Computed values

Formula	Space group	Functional	Lattice constant a [Å]	Lattice constant b [Å]	Lattice constant c [Å]	Density [g/cm³]	Mean distance to the nearest neighbour [Å]	Β of the conventional cell [°]
monoclinic Tl2MgCl4	C2/m	HSE06 hybrid DFT	13.24	3.877	8.374	4.850	2.685	113.7